Calculated properties

Crystal; Space group; Functional; Result
Mg2HfRh4Sn; P4/mmm; r²SCAN; "interband ε2 (0.5 eV) 42; interband ε2 (0.75 eV) 27; interband ε2 (1 eV) 25; interband ε2 (1.25 eV) 25; interband ε2 (1.5 eV) 22; interband ε2 (2 eV) 20"
La2TiCuAs2O2; P-4m2; r²SCAN; states at the Fermi level 0.22 per eV per atom